Calculated properties

r2SCAN meta-GGA predicts that a Ga atom (bonded to 4 O; 3.64 Å from the defect) at interstitial H (charge +1; as a hydroxyl; nearest metals Ga at 2.4 Å, Zn at 2.5 Å, In at 2.6 Å, In at 2.8 Å and Zn at 3.4 Å) in amorphous indium gallium zinc oxide with an atomic ratio of In:Ga:Zn = 1:4:1 (remark: such values missed their lab check; a learned potential made the glass) has a ⁷¹Ga quadrupole coupling constant (C_Q) of 17.1 MHz and an asymmetry parameter η of the electric field gradient tensor of 0.56.
HSE06 on r2SCAN geometries predicts that a Ga atom (bonded to 4 O; 3.15 Å from the defect) at an O vacancy holding one H (charge +1; as H on metal; the missing O was bonded to 2 Ga and 1 Zn; nearest metals Ga at 1.6 Å, Zn at 2.4 Å, Ga at 2.4 Å, Ga at 3.1 Å and Ga at 3.1 Å) in amorphous gallium zinc oxide with an atomic Ga:Zn ratio of 2:1 (remark: such values missed their lab check; a learned potential made the glass) has a ⁷¹Ga quadrupole coupling constant (C_Q) of 16.6 MHz.
r2SCAN meta-GGA predicts that a Ga atom (bonded to 4 O; 3.52 Å from the defect) at interstitial H (charge +1; as a hydroxyl; nearest metals Ga at 2.4 Å, In at 2.6 Å, In at 2.7 Å, In at 3.0 Å and Ga at 3.1 Å) in amorphous indium gallium oxide with an atomic In:Ga ratio of 1:2 (remark: such values missed their lab check; a learned potential made the glass) has a ⁷¹Ga quadrupole coupling constant (C_Q) of -8.1 MHz and an asymmetry parameter η of the electric field gradient tensor of 0.19.
r2SCAN meta-GGA predicts that a Ga atom (bonded to 5 O; 3.56 Å from the defect) at an O vacancy (charge +2; the missing O was bonded to 3 Ga; nearest metals Ga at 1.7 Å, Ga at 2.1 Å, Ga at 2.8 Å, Ga at 3.1 Å and Ga at 3.6 Å) in amorphous Ga2O3 (remark: such values missed their lab check; a learned potential made the glass; includes a lasting rearrangement of the glass) has a ⁷¹Ga quadrupole coupling constant (C_Q) of -21.3 MHz and an asymmetry parameter η of the electric field gradient tensor of 0.65.
HSE06 on r2SCAN geometries predicts that a Ga atom (bonded to 4 O; 3.41 Å from the defect) at an O vacancy holding one H (charge +1; as H on metal; the missing O was bonded to 3 Ga; nearest metals Ga at 1.7 Å, Ga at 2.1 Å, Ga at 2.2 Å, Ga at 3.4 Å and Ga at 3.6 Å) in amorphous In-Ga oxide (In:Ga = 1:5) (remark: such values missed their lab check; a learned potential made the glass; the structure isn't a minimum in HSE06) has a ⁷¹Ga quadrupole coupling constant (C_Q) of 21.8 MHz.
LAK on r2SCAN geometries predicts that a Ga atom (bonded to 4 O; 3.43 Å from the defect) at interstitial H (charge +1; as a hydroxyl; nearest metals Ga at 2.4 Å, Ga at 2.7 Å, Ga at 2.7 Å, Ga at 3.4 Å and In at 3.5 Å) in amorphous indium gallium zinc oxide with an atomic ratio of In:Ga:Zn = 2:3:1 (remark: such values missed their lab check; a learned potential made the glass) has a ⁷¹Ga quadrupole coupling constant (C_Q) of 24.7 MHz.
r2SCAN meta-GGA predicts that a Ga atom (bonded to 4 O at 1.80 to 1.88 Å) in amorphous gallium zinc oxide with an atomic Ga:Zn ratio of 1:1 (quenched structure 4, no defects) (remark: such values missed their lab check; a learned potential made the glass; the sign means little, as η is near 1) has a ⁷¹Ga quadrupole coupling constant (C_Q) of -9.9 MHz and an asymmetry parameter η of the electric field gradient tensor of 0.98.
HSE06 on r2SCAN geometries gives a Ga atom (bonded to 4 O; 2.84 Å from the defect) at an O vacancy holding two H (charge +2; as one H on metal and a hydroxyl; the missing O was bonded to 3 Ga; nearest metals Ga at 1.6 Å, Ga at 2.6 Å, Ga at 3.0 Å, Ga at 3.3 Å and Ga at 3.3 Å) in amorphous Ga-Zn oxide (Ga:Zn = 5:1) (remark: such values missed their lab check; a learned potential made the glass) a ⁷¹Ga quadrupole coupling constant (C_Q) of -20.1 MHz.
LAK on r2SCAN geometries predicts that a Ga atom (bonded to 4 O; 3.59 Å from the defect) at interstitial H (charge -1; as H on metal; nearest metals Zn at 1.7 Å, In at 2.0 Å, In at 2.8 Å, Zn at 3.1 Å and Ga at 3.4 Å) in amorphous indium gallium zinc oxide with an atomic ratio of In:Ga:Zn = 1:1:2 (remark: such values missed their lab check; a learned potential made the glass; usually not the lowest form at this charge) has a ⁷¹Ga quadrupole coupling constant (C_Q) of -17.7 MHz.
LAK on r2SCAN geometries gives a Ga atom (bonded to 4 O; 3.00 Å from the defect) at an O vacancy holding one H (charge +1; as H on metal; the missing O was bonded to 2 In and 1 Ga; nearest metals Ga at 1.9 Å, In at 2.1 Å, In at 2.4 Å, Ga at 3.0 Å and In at 3.1 Å) in amorphous indium gallium oxide with an atomic In:Ga ratio of 2:1 (remark: such values missed their lab check; a learned potential made the glass) a ⁷¹Ga quadrupole coupling constant (C_Q) of -18.1 MHz.
r2SCAN meta-GGA predicts that a Ga atom (bonded to 5 O; 3.59 Å from the defect) at an O vacancy holding one H (charge -1; as H on metal; the missing O was bonded to 1 In, 1 Ga and 1 Zn; nearest metals Ga at 1.7 Å, Zn at 1.7 Å, In at 2.4 Å, Ga at 2.6 Å and In at 2.9 Å) in InGaZnO4 (amorphous) (remark: such values missed their lab check; a learned potential made the glass; it may ionize in a larger cell; metals trap two of the electrons, and in HSE06 such forms are almost never as stable as charge +1; the sign means little, as η is near 1) has a ⁷¹Ga quadrupole coupling constant (C_Q) of -10.8 MHz and an asymmetry parameter η of the electric field gradient tensor of 0.93.